Calculated properties

Crystal	Case	Method	Remark	Result
amorphous GaZnO_x (Ga/Zn = 5/1)	Ga atom (bonded to 5 O; to 4 O without the defect; 3.93 Å from the defect) at an O vacancy (charge +2; the missing O was bonded to 3 Ga; nearest metals Ga at 1.8 Å, Ga at 1.9 Å, Ga at 2.6 Å, Ga at 3.2 Å and Ga at 3.3 Å)	HSE06 on r²SCAN geometries	such values missed their lab check; a learned potential made the glass; includes a lasting rearrangement of the glass	C_Q(⁷¹Ga) 26.1 MHz
amorphous In-Ga-Zn oxide (In:Ga:Zn = 3:2:1)	Ga atom (neighbours O at 1.80, 1.88 and 2.01 Å; H at 1.57 Å; nearest metal In at 3.18 Å; 1.57 Å from the defect) at an O vacancy holding one H (charge -1; as H on metal; the missing O was bonded to 1 In, 1 Ga and 2 Zn; nearest metals Ga at 1.8 Å, Zn at 2.1 Å, In at 2.4 Å, Zn at 2.7 Å and Ga at 3.2 Å)	r²SCAN	such values missed their lab check; a learned potential made the glass; it may ionize in a larger cell; metals trap two of the electrons, and in HSE06 such forms are almost never as stable as charge +1; the sign means little, as η is near 1	C_Q(⁷¹Ga) -26.4 MHz; asymmetry parameter η of the electric field gradient tensor 0.92
amorphous In-Ga-Zn-O (In:Ga:Zn = 3:1:1)	Ga atom (bonded to 4 O at 1.83 to 1.85 Å), non-defective cell, melt-quench realization 5	r²SCAN	such values missed their lab check; a learned potential made the glass	C_Q(⁷¹Ga) -7.2 MHz; asymmetry parameter η of the electric field gradient tensor 0.14
amorphous Ga2O3 (a-Ga2O3)	Ga atom (bonded to 4 O; 3.09 Å from the defect) at an O vacancy (charge +2; the missing O was bonded to 3 Ga; nearest metals Ga at 2.3 Å, Ga at 2.3 Å, Ga at 2.5 Å, Ga at 3.1 Å and Ga at 3.1 Å)	r²SCAN	such values missed their lab check; a learned potential made the glass	C_Q(⁷¹Ga) 13.0 MHz; asymmetry parameter η of the electric field gradient tensor 0.35